Calculated properties

Formula & Symmetry & Theory & Speed of sound (shear waves, polycrystal) [km/s] & θ$_D$^el [K] \\
\hline
Mo$_4$CoNi$_3$Ge$_4$ & Pm, #6 & PET-OMat-S (machine-learned potential) & 2.953 & 412.9 \\
YAl$_2$InN$_4$ & P2/m, #10 & PBEsol & 4.537 & 677.8 \\
Cs3Rb2CuBiSb & R3m & PET-OMat-S (machine-learned potential) & 1.163 & 108.7 \\
FeZn2 & I41/amd & r2SCAN & 2.563 & 363.1 \\
TiCuAu$_8$ & C2/m, #12 & EAM (force field) & 1.321 & 174.4 \\
MgZn$_3$La$_4$Sn$_4$ & C2/m, #12 & r2SCAN & 2.269 & 249.8 \\
Fe$_2$Sc$_4$Si$_3$Ge & Cm, #8 & MACE-MPA-0 (machine-learned potential) & 3.697 & 481.9 \\
Nb$_3$Mo$_2$CrC$_2$N$_4$ & Cm, #8 & PET-OMat-S (machine-learned potential) & 4.540 & 682.6 \\
Mg$_2$CdZnTe$_4$ & Cm, #8 & MACE-MPA-0 (machine-learned potential) & 1.750 & 180.4 \\
K$_4$CuAgSbBi & Cm, #8 & r2SCAN & 1.500 & 153.7 \\
Pb$_8$Sn$_2$Se$_6$Te$_3$S & Pm, #6 & PET-OMAD-S (machine-learned potential) & 1.676 & 180.9 \\
Al$_{4}$GaInP$_{6}$ & P1 & HSE06 & 3.968 & 474.5 \\
TaNbPt$_2$Si$_2$ & Pmn2$_1$, #31 & PET-OMat-S (machine-learned potential) & 2.578 & 345.9 \\
TaV3O10 & P1 & CHGNet 0.3.0 (machine-learned potential) & 2.645 & 388.9 \\
Au4Cu2Li3 & C2/m & PBEsol & 1.710 & 235.2 \\
Ti$_6$CuRhPt$_4$ & I4/mmm, #139 & PET-OMAD-S (machine-learned potential) & 2.379 & 325.0 \\
TaTi$_3$Si$_4$ & Cmc2$_1$, #36 & PET-OMAD-S (machine-learned potential) & 4.031 & 544.1 \\
Hf2Zr4CoIn2 & Amm2 & PET-OMat-S (machine-learned potential) & 2.286 & 274.0 \\
Ti$_2$Cr$_2$AlGa$_{11}$ & Fmm2, #42 & MACE-MPA-0 (machine-learned potential) & 2.859 & 380.7 \\
ZrVMoGa$_4$ & I$\bar{4}$m2, #119 & PET-OMat-S (machine-learned potential) & 3.375 & 441.8 \\
potassium germyl & P2$_1$/m, #11 & PBEsol & 1.868 & 245.0 \\
Ac$_4$O$_4$Br$_3$Cl & I4mm, #107 & MACE-MPA-0 (machine-learned potential) & 1.978 & 231.0 \\
V$_{10}$CuAu & C2/m, #12 & r2SCAN & 3.002 & 422.1 \\
CuCo3Al2 & P4/mmm & PBEsol & 3.809 & 565.6 \\